{"formula": "initial complex formed between W(NH2)Cl5 and NH3 in the gas phase before protolytic cleavage to W(NH2)2Cl4 and HCl", "case": "singlet state", "xc": "ωB97X-D3(BJ)", "entropy at 298 K and 1 bar relative to the separated reactants [J/(mol K)]": -157.2, "total Hirshfeld charge on the first reactant's atoms [e]": -0.25}
{"formula": "CH3CH(CH3)CH3* → CH3C(CH3)CH3* + H* on Al/Ru-terminated RuAl(110)", "xc": "RPBE//rev-vdW-DF2", "energy of the transition state relative to the gas-phase reactant [eV]": 1.36}
{"formula": "amorphous In-Ga-O with In:Ga = 2:1", "case": "In atom (bonded to 4 O; 3.42 Å from the defect) at an O vacancy holding one H (charge +1; as H on metal; the missing O was bonded to 4 In; nearest metals In at 2.1 Å, In at 2.1 Å, In at 2.4 Å, In at 2.5 Å and Ga at 3.4 Å)", "xc": "HSE06 on r²SCAN geometries", "remark": "such values missed their lab check, which had only other elements; a learned potential made the glass", "quadrupole coupling C_Q of ¹¹⁵In [MHz]": -164}
{"formula": "a-Si:H (10% H, H12Si108 cell)", "case": "reaction Si-Si + HBr → Si-Br + H-Si of one molecule with one Si-Si bond, at one 2.33 Å bond selected for its low-energy transition state, attacked Si coordinated to 4 Si, leaving Si to 4 Si at 89°, 111° and 134° to that bond", "xc": "PBE0-D3(BJ) on r²SCAN+rVV10 geometries", "remark": "a learned potential made the glass; the attacked bond doesn't fully break", "calculated gap of the cell at Γ (at the transition state) [eV]": 2.33, "calculated gap of the cell at Γ (in the product) [eV]": 2.35}